First-principles data

Compound, Space group, System, Theory, Al-N bond length (most elongated bond of this type) under a shear strain of 0% [angstrom], Al-N bond length (most elongated bond of this type) under a shear strain of 1.4% [angstrom], Al-N bond length (most elongated bond of this type) under a shear strain of 3.5% [angstrom], Al-N bond length (most elongated bond of this type) under a shear strain of 7% [angstrom], Al-N bond length (most elongated bond of this type) under a shear strain of 10.5% [angstrom], Al-N bond length (most elongated bond of this type) under a shear strain of 14% [angstrom]
aluminum nitride, P63mc, "ordered alloy with scandium at a site fraction x = 1/6 on the aluminum sublattice, hexagonal wurtzite, P31m-symmetric Al5ScN6 cell with no net charge, shear deformation in the (10-10)[-12-10] system, otherwise stress-free", DFT-r2SCAN, 1.863, 1.866, 1.872, 1.882, 1.893, 1.904